Computed values

CrGa2O4 in Fd-3m, #227 | PBEsol (remark: not the ground state) | highest spin moment of any atom: 3.458 μ_B
Pb2GaSbO6 in P4/mmm, #123, -1% (100) biaxial strain | PBE | atomic volume: 12.9 A^3/atom
GaAlO3 in Cm, +4.5% uniaxial strain along [100] | PBE | E_strain: 9.719 meV/atom | uniaxial stress σ (positive in tension): 6.843 GPa
Li4OI2, atomically thin sheet, under an in-plane biaxial strain of +0.75% | PBEsol | nearest-neighbor distance averaged over all atoms: 2.198 angstrom | geometric thickness (center to center of the outermost atoms): 4.708 angstrom | shortest bond length from Li to its first coordination sphere: 1.845 angstrom | distance from Li to its farthest first-shell neighbor: 2.022 angstrom